Calculated properties

monoclinic Ti4PdPtNi2Si4 in Pm, monoclinic / DFT-PBEsol / formation energy: -0.81 eV per atom
orthorhombic MnGeSb2O8 in Cmmm, orthorhombic / rMS-RPBEl (remark: not the ground state; doubtful: it includes the strain energy of another functional's geometry) / formation energy: -1.33 eV per atom
orthorhombic BaSrPt2Ge6 in Amm2, orthorhombic / DFT-r2SCAN / formation energy: -0.67 eV per atom
tetragonal Sc2FeAg in P4/mmm, tetragonal / TM (remark: doubtful: it includes the strain energy of another functional's geometry) / formation energy: -0.17 eV per atom
orthorhombic V4Pd in Fmmm, orthorhombic / DFT-HSE06 / formation energy: -0.14 eV per atom
trigonal CoCu3Sn4 in P-3m1, trigonal / DFT-HSE06 / formation energy: 0.06 eV per atom
monoclinic SbGaO3 in Cm, monoclinic / r²SCAN+rVV10 (remark: doubtful: it includes the strain energy of another functional's geometry) / formation energy: -1.76 eV per atom
orthorhombic TaV2Cr4Mo in Pmmm, orthorhombic / DFT-HSE06 / formation energy: 0.54 eV per atom
monoclinic HAlSO5 in C2/c, monoclinic / MACE-MPA-0 (machine-learned potential) / formation energy: -2.01 eV per atom
orthorhombic In3NbP2Cl2 in Fmm2, orthorhombic / DFT (LDA) (remark: doubtful: it includes the strain energy of another functional's geometry) / formation energy: -0.37 eV per atom
rhombohedral Cd3ZnTe4 in R3m, rhombohedral / SevenNet-l3i5 (machine-learned potential) / formation energy: -0.46 eV per atom
rhombohedral PdAu2In4 in R-3m, rhombohedral / DFT-r2SCAN / formation energy: -0.35 eV per atom
CaRhCoP2 in I-4m2 / DFT-r2SCAN (remark: doubtful: it includes the strain energy of another functional's geometry) / formation energy: -0.91 eV per atom
orthorhombic zinc silicon phosphide in Aem2, orthorhombic / DFT-PBEsol / formation energy: -0.28 eV per atom; vs experimental value: ZnSiP2 (I-42d): formation enthalpy = -123.9 kJ/mol
cubic Sr2FeMoSe6 in Fm-3m, cubic / r²SCAN+rVV10 (remark: doubtful: it includes the strain energy of another functional's geometry) / formation energy: -0.88 eV per atom
tetragonal La5Ga2Sn in I4/mcm, tetragonal / DFT (LDA) (remark: doubtful: it includes the strain energy of another functional's geometry) / formation energy: -0.53 eV per atom
L12 TaRh3 in Pm-3m / DFT-HSE06 / formation energy: -0.80 eV per atom
orthorhombic K2LiAs in Cmcm, orthorhombic / WC / formation energy: -0.53 eV per atom
hexagonal YIr2Zn3 in P6/mmm, hexagonal / OFR2 (remark: doubtful: it includes the strain energy of another functional's geometry) / formation energy: -0.44 eV per atom
trigonal Sb3Ga3P2As4 in P3m1, trigonal / PET-MAD-S 1.6 (machine-learned potential) (remark: doubtful: it relaxed to a cell whose proportions differ from the given one's by over 8%) / formation energy: -0.01 eV per atom
InAl4BAs6 in P3m1 / DFT-r2SCAN / formation energy: -0.36 eV per atom
ZrSeTe in C2 / rev-vdW-DF2 (remark: doubtful: it relaxed to a cell whose proportions differ from the given one's by over 8%) / formation energy: -1.13 eV per atom
trigonal Hf2NbTe6 in P-31m, trigonal, P-31m configuration, 33% heteroatomic pairs / PET-OMat-S (machine-learned potential) (remark: doubtful: it includes the strain energy of another functional's geometry) / formation energy: -0.67 eV per atom
tetragonal SrMnNiAs2 in I-4m2, tetragonal / DFT-PBEsol / formation energy: -0.63 eV per atom
rhombohedral copper germanate in R3c, rhombohedral / TM (remark: doubtful: it includes the strain energy of another functional's geometry) / formation energy: -1.20 eV per atom
orthorhombic CdHg3Te4 in Pmn21, orthorhombic / GAM / formation energy: -0.13 eV per atom
triclinic Ag2AlGaSTe3 in P1, triclinic / MACE-MPA-0 (machine-learned potential) / formation energy: -0.40 eV per atom
Cu7Ag in Fm-3m / BEEF-vdW / formation energy: 0.06 eV per atom
rhombohedral Tl4SeS in R-3m, rhombohedral / MACE-MPA-0 (machine-learned potential) / formation energy: -0.37 eV per atom
cubic AgSnBi in P-43m, cubic / DFT-PBEsol / formation energy: 0.04 eV per atom
trigonal RuNi3Cu2 in P3m1, trigonal / GAM (remark: doubtful: it includes the strain energy of another functional's geometry) / formation energy: 0.14 eV per atom
monoclinic NaAuTeSe2 in C2/c, monoclinic / DFT-HSE06 (remark: doubtful: it includes the strain energy of another functional's geometry) / formation energy: -0.39 eV per atom